First-principles data

crystal; symmetry; theory; result
CuCo3La6; P2_1/m, No. 11; DFT (r2SCAN); "mean Bader charge on lanthanum atoms 0.96 e; mean Bader charge on cobalt atoms -1.50 e; mean Bader charge on copper atoms -1.23 e"
Rh3Fe3V2; Pmmm, No. 47; r2SCAN with spin–orbit coupling; "μ_orb of V (spins ∥ a) -0.021 μB; m_orb(V) for M ∥ b -0.023 μB"
Sr2LaNpP4; P2/m; r2SCAN+rVV10; "magnitude of the spin contribution to the neptunium magnetic moment in the presence of SOC 2.61 μB; magnitude of the spin contribution to the phosphorus magnetic moment in the presence of SOC 0.14 μB"
Al2Ir2CoMnTi2; P-4m2, No. 115; DFT (r2SCAN); "magnitude of the spin contribution to the titanium magnetic moment in the presence of SOC 0.16 μB; magnitude of the spin contribution to the manganese magnetic moment in the presence of SOC 3.46 μB; magnitude of the spin contribution to the cobalt magnetic moment in the presence of SOC 1.58 μB; total spin moment (SOC included) 1.71 μB per formula unit"
AlPt2MgSr; I-4m2, No. 119; DFT (r2SCAN); DOS at EF with SOC 0.40 per eV per atom
TaSbSe4; C2/m, No. 12; r2SCAN+rVV10; mean imaginary dielectric constant ε₂ due to interband transitions at wavelengths of 800 to 2500 nm 16
ZnIrMgSi; P-3m1, No. 164; DFT (r2SCAN); "mean Bader charge on magnesium atoms 1.58 e; mean Bader charge on iridium atoms -2.83 e; mean Bader charge on zinc atoms 0.43 e; mean Bader charge on silicon atoms 0.82 e"
Sr2Cu2SbAs; P-6m2; DFT (r2SCAN); "mean Bader basin volume V_Bader of Sr 19.4 Å^3; mean Bader basin volume V_Bader of Cu 19.4 Å^3; mean Bader basin volume V_Bader of Sb 36.0 Å^3; mean Bader basin volume V_Bader of As 32.0 Å^3"
C6H5NO4S; P2_1/c, No. 14; r2SCAN+rVV10; "C 2p orbital occupancy per atom 2.6; centre of gravity of the occupied C 2p states with respect to the top of the valence band -4.73 eV; H 1s orbital occupancy per atom 0.6; centre of gravity of the occupied H 1s states with respect to the top of the valence band -5.86 eV; O 2p orbital occupancy per atom 4.5; centre of gravity of the occupied O 2p states with respect to the top of the valence band -3.67 eV"
RhMnTiHf; P4mm, No. 99; DFT (r2SCAN); bulk modulus K 194 GPa
CeBaLiO3; Cmcm, No. 63; r2SCAN+U; "shortest Li–O bond length 1.89 Å; shortest Ce–O bond length 2.40 Å; shortest Ba–O bond length 2.77 Å"
CeScCl5; P21/m; hybrid DFT (HSE06); "size of the largest magnetic moment inside any cerium atomic sphere 1.10 μB; size of the largest magnetic moment inside any scandium atomic sphere 0.39 μB"
Rb5Np2O12; C2/m, No. 12; DFT (r2SCAN); "minimum O–O interatomic distance 1.40 Å; shortest Np–O bond length 1.90 Å; shortest Rb–O bond length 2.82 Å"
CrRh3Ir2; P21/m; DFT (r2SCAN); "Cr 3d orbital occupancy per atom 4.9; band center ε_3d − EF of occupied Cr states -2.30 eV; Rh 4d orbital occupancy per atom 8.2; band center ε_4d − EF of occupied Rh states -3.19 eV; Ir 5d orbital occupancy per atom 7.8; band center ε_5d − EF of occupied Ir states -3.55 eV"
Y4InSnO; Cmcm; DFT (r2SCAN); "ρλ figure of merit along the worst transport axis 44.0 ×10⁻¹⁶ Ω m²; transport spin polarisation 45 %"
Sc2TiTe4; C2/m; r2SCAN+rVV10; "shortest Ti–Te bond length 2.84 Å; shortest Sc–Te bond length 2.88 Å"
Cu9Mn3Dy2P7; P-6, No. 174; DFT (r2SCAN); "small-sphere absorption in water over the 400–700 nm range 12 μm²/μm³; small-sphere absorption in water over the 700–1350 nm range 3.2 μm²/μm³"
Al12MgSc3; P4/mmm, No. 123; DFT (r2SCAN); "minimum Al–Al interatomic distance 2.89 Å; shortest Mg–Al bond length 2.89 Å; shortest Sc–Al bond length 2.89 Å"
InIrSr3; Pmmn, No. 59; DFT (r2SCAN); ρλ figure of merit along the worst transport axis 54.4 ×10⁻¹⁶ Ω m²
RbKSeS; P3m1; r2SCAN+rVV10; "conduction-band effective mass parallel to the ab plane 1.3 m_0; electron effective mass along [001] 0.17 m_0"
W4AlS8; F-43m, No. 216; DFT (r2SCAN); density of states at the Fermi level 0.61 per eV per atom
PtAsSe4; C2/m, No. 12; r2SCAN+rVV10; "reflectivity (450 nm) 47 %; reflectivity (550 nm) 44 %; reflectivity (633 nm) 42 %; reflectivity (650 nm) 44 %"
VMo5Rh6; Immm; DFT (r2SCAN); "bare intraband plasma frequency ħω_p 6.88 eV; lowest unscreened intraband plasma energy over electric-field directions 6.70 eV; ħω of the lowest plasmon 9.95 eV; Q_LSP (−ε′/ε″) at 633 nm 0.11; solar absorptance of an opaque sample 31 %; luminous transmittance T_lum for a 10 nm thin film 9 %"
Cu2Ba3K2Sb2S10; C2/m, No. 12; r2SCAN+rVV10; "Vzz at the K nucleus 1.16 ×10²¹ V/m²; ηQ(K) 0.84; K quadrupolar coupling constant CQ (absolute value) 1.69 MHz; maximum potassium nuclear quadrupole resonance (NQR) frequency 0.938 MHz; Vzz at the Cu nucleus -2.45 ×10²¹ V/m²; ηQ(Cu) 0.72"